| Crystal | Space group | Case | Method | Remark | Lattice thermal conductivity at 200 K [W/(m K)] | Lattice thermal conductivity at 400 K [W/(m K)] | Lattice thermal conductivity at 600 K [W/(m K)] |
|---|---|---|---|---|---|---|---|
| 4H-SiC | P63mc | W on C's site, 4H polytype, hexagonal (h) C site, charge +3, 1 unpaired electron, W relaxed off the site, like an interstitial beside a vacancy, no free-carrier scattering, 1e20 defects/cm³, averaged over directions | PBEsol (partly with r2SCAN force constants) + T-matrix and Boltzmann transport | the same calculation in r2SCAN missed its lab check on dopants that give free carriers; the defect's scattering is probably a little low; leaves out scattering by the defect's spin or reorientation; from a small supercell, whose images affect the defect strongly | 109 | 66.0 | 51.3 |